Formula  Case  Functional  Remark  Result
bare Cu(110)  HfCl4 adsorbed on a full inhibitor layer of (dimethylamino)trimethylsilane (bound by SiMe3(NMe2) → SiC5H14N* + ½ H2; 1.9 per nm²), less one molecule per cell,, 1.08 nm² cell  transition-state theory on optB88-vdW//r2SCAN+rVV10  not checked against measurements; the inhibitors move aside, over an unknown barrier; with estimated vibrations  Arrhenius activation energy for molecular desorption (250 °C) 1.79 eV; log10 of the molecular desorption rate constant in s⁻¹ at 150 °C -4.0; log10 of the molecular desorption rate constant in s⁻¹ at 250 °C 0.1; log10 of the molecular desorption rate constant in s⁻¹ at 350 °C 2.9
bare Ru(0001)  tricarbonyl(trimethylenemethane)ruthenium adsorbed on a full inhibitor layer of phenylphosphonic acid (bound by PhPO3H2 → PC6H6O3* + ½ H2; 1.9 per nm²), 1.57 nm² cell  transition-state theory on r2SCAN+rVV10  not checked against measurements; with estimated vibrations  Arrhenius activation energy for molecular desorption (250 °C) 0.56 eV; log10 of the prefactor of molecular desorption in s⁻¹ at 250 °C 17.6; log10 of the molecular desorption rate constant in s⁻¹ at 150 °C 10.9; log10 of the molecular desorption rate constant in s⁻¹ at 250 °C 12.2; log10 of the molecular desorption rate constant in s⁻¹ at 350 °C 13.0
Mo(110) with a (2×1) overlayer of 0.5 ML O in threefold hollow sites  (cyclopentadienyl)tris(dimethylamido)hafnium adsorbed, 1.12 nm² cell  transition-state theory on r2SCAN+rVV10  not checked against measurements; crowded by its periodic images  Arrhenius activation energy for molecular desorption (250 °C) 1.81 eV; log10 of the prefactor of molecular desorption in s⁻¹ at 250 °C 23.0; log10 of the molecular desorption rate constant in s⁻¹ at 150 °C 1.5; log10 of the molecular desorption rate constant in s⁻¹ at 250 °C 5.6; log10 of the molecular desorption rate constant in s⁻¹ at 350 °C 8.4; log10 of the molecular desorption rate constant in s⁻¹ at 450 °C 10.4
W(110) with a (2×1) overlayer of 0.5 ML O in threefold hollow sites  Mo(CO)6 adsorbed, 1.13 nm² cell  transition-state theory on rev-vdW-DF2//r2SCAN+rVV10  not checked against measurements; a bond of the adsorbed molecule is much longer than in the gas  Arrhenius activation energy for molecular desorption (250 °C) 0.68 eV; log10 of the molecular desorption rate constant in s⁻¹ at 150 °C 10.8; log10 of the molecular desorption rate constant in s⁻¹ at 250 °C 12.3
non-crystalline HfO₂ with 6.7 surface OH groups per square nanometer  (cyclopentadienyl)trimethoxohafnium adsorbed on a full inhibitor layer of aniline (bound by aniline + OH* → C6H6N* + H2O; 4.2 per nm²), less one molecule per cell,, 1.19 nm² cell  transition-state theory on r2SCAN+rVV10  not checked against measurements; it binds more strongly between the inhibitors; one patch of a glass that a learned potential made; rates may be too high at low temperature; with estimated vibrations  Arrhenius activation energy for molecular desorption (250 °C) 0.87 eV; log10 of the prefactor of molecular desorption in s⁻¹ at 250 °C 18.3; log10 of the molecular desorption rate constant in s⁻¹ at 150 °C 7.9; log10 of the molecular desorption rate constant in s⁻¹ at 250 °C 9.9; log10 of the molecular desorption rate constant in s⁻¹ at 350 °C 11.3
non-crystalline Si₃N₄ with 4.3 surface NH₂ and 4.3 surface NH per square nanometer  tetrakis(dimethylamido)hafnium adsorbed on a full inhibitor layer of pinacolborane (bound by HBpin + H* → BC6H12O2* + H2; 1.7 per nm²), less one molecule per cell,, 1.16 nm² cell  transition-state theory on optB88-vdW//r2SCAN+rVV10  not checked against measurements; crowded by its periodic images; one patch of a glass that a learned potential made; the slab has a lower form; with estimated vibrations  Arrhenius activation energy for molecular desorption (250 °C) 1.40 eV; log10 of the molecular desorption rate constant in s⁻¹ at 150 °C 8.1; log10 of the molecular desorption rate constant in s⁻¹ at 250 °C 11.3
non-crystalline SiO₂ with 4.1 surface OH groups per square nanometer  bis(ethylcyclopentadienyl)ruthenium adsorbed on a full inhibitor layer of (dimethylamino)dimethyl(octyl)silane (bound by SiMe2(nOct)(NMe2) + H* → SiC10H23* + C2H7N; 2.8 per nm²), 1.45 nm² cell  transition-state theory on r2SCAN+rVV10  not checked against measurements; one patch of a glass that a learned potential made; the slab has a lower form; with estimated vibrations  Arrhenius activation energy for molecular desorption (250 °C) 0.96 eV; log10 of the prefactor of molecular desorption in s⁻¹ at 250 °C 18.2; log10 of the molecular desorption rate constant in s⁻¹ at 150 °C 6.7; log10 of the molecular desorption rate constant in s⁻¹ at 250 °C 9.0; log10 of the molecular desorption rate constant in s⁻¹ at 350 °C 10.4
model ruthenium native oxide, disordered RuO₂ on Ru(0001), OH density 3.8 per nm²  3-hexyne adsorbed, 1.57 nm² cell  transition-state theory on r2SCAN+rVV10  not checked against measurements; one patch of a glass that a learned potential made  Arrhenius activation energy for molecular desorption (250 °C) 1.31 eV; log10 of the prefactor of molecular desorption in s⁻¹ at 250 °C 19.0; log10 of the molecular desorption rate constant in s⁻¹ at 150 °C 3.3; log10 of the molecular desorption rate constant in s⁻¹ at 250 °C 6.4; log10 of the molecular desorption rate constant in s⁻¹ at 350 °C 8.4; log10 of the molecular desorption rate constant in s⁻¹ at 450 °C 9.8
TiN (100), bare  hydridodimethylaluminium adsorbed on a full inhibitor layer of aniline (bound by aniline → C6H6N* + ½ H2; 4.5 per nm²), less one molecule per cell,, 1.78 nm² cell  transition-state theory on optB88-vdW//r2SCAN+rVV10  not checked against measurements; with estimated vibrations  Arrhenius activation energy for molecular desorption (250 °C) 1.85 eV; log10 of the molecular desorption rate constant in s⁻¹ at 150 °C -2.1; log10 of the molecular desorption rate constant in s⁻¹ at 250 °C 2.1; log10 of the molecular desorption rate constant in s⁻¹ at 350 °C 4.9
non-crystalline Al₂O₃ with 7.2 surface OH groups per square nanometer  bis(acetylacetonato)dioxomolybdenum adsorbed on a full inhibitor layer of bis(dimethylamino)dimethylsilane (bound by SiMe2(NMe2)2 + H* → SiC4H12N* + C2H7N; 1.8 per nm²), 1.11 nm² cell  transition-state theory on HSE06-D3(BJ)//r2SCAN+rVV10  not checked against measurements; crowded by its periodic images; one patch of a glass that a learned potential made; the slab has a lower form; with estimated vibrations  Arrhenius activation energy for molecular desorption (250 °C) 0.78 eV; log10 of the molecular desorption rate constant in s⁻¹ at 150 °C 9.3; log10 of the molecular desorption rate constant in s⁻¹ at 250 °C 11.1; log10 of the molecular desorption rate constant in s⁻¹ at 350 °C 12.3
bare WC(0001) with W termination  HfCl4 adsorbed on a full inhibitor layer of aniline (bound by aniline → C6H6N* + ½ H2; 3.4 per nm²), 0.88 nm² cell  transition-state theory on rev-vdW-DF2//r2SCAN+rVV10  not checked against measurements; the layer has a lower form; with estimated vibrations  Arrhenius activation energy for molecular desorption (250 °C) 0.69 eV; log10 of the molecular desorption rate constant in s⁻¹ at 150 °C 9.3; log10 of the molecular desorption rate constant in s⁻¹ at 250 °C 10.9; log10 of the molecular desorption rate constant in s⁻¹ at 350 °C 12.0
clean NiSi(010) (Pnma setting, b the shortest axis)  bis(cyclopentadienyl)ruthenium adsorbed, 1.13 nm² cell  transition-state theory on rev-vdW-DF2//r2SCAN+rVV10  not checked against measurements; the adsorbed molecule has a nearly broken bond; the slab has a lower form  Arrhenius activation energy for molecular desorption (250 °C) 1.93 eV; log10 of the molecular desorption rate constant in s⁻¹ at 150 °C -5.7; log10 of the molecular desorption rate constant in s⁻¹ at 250 °C -1.3; log10 of the molecular desorption rate constant in s⁻¹ at 350 °C 1.7; log10 of the molecular desorption rate constant in s⁻¹ at 450 °C 3.8